Ir2PtPdSi4 (Pm, #6) / GGA-PBE / density of states within about 0.4 eV of the Fermi level 0.168 states/eV per atom
PtTe2 (P-3m1) / SCAN / density of states within about 0.4 eV of the Fermi level 0.358 states/eV per atom
BaAl4 (I4/mmm, #139), with +1.5% equibiaxial strain applied parallel to (001) / revPBE+D3(BJ) / density of states within about 0.4 eV of the Fermi level 0.284 states/eV per atom
MnFe2Pt2Ni7 (Pmm2), Cu substituting for Fe (next to 12 Ni), 12.5% Cu / GGA-PBE / density of states within about 0.4 eV of the Fermi level 0.837 states/eV per atom / spin polarisation near the Fermi level -36.57 % / net spin moment of the cell 54.84 μB / largest spin moment on one atom 3.468 μB
ordered TiW0.5Mo0.5Te4 (P3m1, #156), iodine-for-tellurium substitution (I(Te)) (site 1 of 8), 1 out of 24 / rev-vdW-DF2 / density of states within about 0.4 eV of the Fermi level 0.437 states/eV per atom
HfZrC (Pmn21, #31), tungsten-for-hafnium substitution (W(Hf)), 1 out of 8 / r2SCAN+D3(BJ) / density of states within about 0.4 eV of the Fermi level 0.522 states/eV per atom
TaMoS4 (P-6m2, #187), yttrium-for-tantalum substitution (Y(Ta)), 1 out of 4 / GGA-PBE / density of states within about 0.4 eV of the Fermi level 0.251 states/eV per atom
Ta2Co (I4/mcm, #140) / GGA-PBE / density of states within about 0.4 eV of the Fermi level 0.947 states/eV per atom
hafnium monocarbide (Immm, #71) / GGA-PBE / density of states within about 0.4 eV of the Fermi level 0.144 states/eV per atom
Ru2CoAl3 (Cmmm, #65), neutral aluminum vacancy defect (Vac(Al)) (14-fold site), simulation box of 24 atoms / GGA-PBE (remark: doubtful) / density of states within about 0.4 eV of the Fermi level 0.849 states/eV per atom
Au2InGa2 (P63/mmc, #194), neutral boron interstitial (B(i)), simulation box of 30 atoms / AM05 / density of states within about 0.4 eV of the Fermi level 0.319 states/eV per atom
PtNiSi2 (Pmn21), Zn substituting for Ni, 1 in 8 / r2SCAN meta-GGA / density of states within about 0.4 eV of the Fermi level 0.290 states/eV per atom
Th4Al7Zn (Cmm2, #35), closely spaced impurity pair / GGA-PBEsol / density of states within about 0.4 eV of the Fermi level 0.849 states/eV per atom / interaction energy of the pair (negative for attraction) -0.009 eV
Ni2Al5 (P63/mmc), neutral Al vacancy (next to 6 Al and 6 Ni), 28-atom cell / GGA-PBEsol / density of states within about 0.4 eV of the Fermi level 0.355 states/eV per atom
HfAgGa2 (P4/mmm), neutral Hf-on-Ag antisite, 32-atom cell / r2SCAN+rVV10 / density of states within about 0.4 eV of the Fermi level 0.352 states/eV per atom
ordered Zr0.5Ti0.5N (P4/mmm, #123), oxygen-for-nitrogen substitution (O(N)) (next to 2 Ti and 4 Zr), 1 out of 16 / GGA-PBE / density of states within about 0.4 eV of the Fermi level 0.423 states/eV per atom
GeSi3C3Sn (P3m1, #156) / GGA-PBEsol / density of states within about 0.4 eV of the Fermi level 0.161 states/eV per atom
LiLaSnP2 (Pmmm) / GGA-PBEsol / density of states within about 0.4 eV of the Fermi level 0.312 states/eV per atom / shear modulus (Hill average) 25.45 GPa / Young's modulus (Hill average) 67.66 GPa / Poisson's ratio (Hill average) 0.329
Ti2CSn MAX phase (P63/mmc), neutral Sn vacancy, 32-atom cell / r2SCAN+rVV10 / density of states within about 0.4 eV of the Fermi level 0.528 states/eV per atom
CdSnTe3 (R3m, #160), antimony-for-tin substitution (Sb(Sn)), Sb doping level: 14.3% / WC / density of states within about 0.4 eV of the Fermi level 0.569 states/eV per atom
GeSi4C (P3m1), Bi substituting for Ge, 1 in 4 / GFN1-xTB (tight binding) / density of states within about 0.4 eV of the Fermi level 0.187 states/eV per atom
TiPt3Si4 (Pm, #6) / WC / density of states within about 0.4 eV of the Fermi level 0.492 states/eV per atom
Cu2Ag2In3Sn (Pmm2, #25) / RPBE / density of states within about 0.4 eV of the Fermi level 0.338 states/eV per atom
half-Heusler LiAlGe, arsenic-for-germanium substitution (As(Ge)), 1 out of 16 / PBEsol+D3(BJ) / density of states within about 0.4 eV of the Fermi level 0.094 states/eV per atom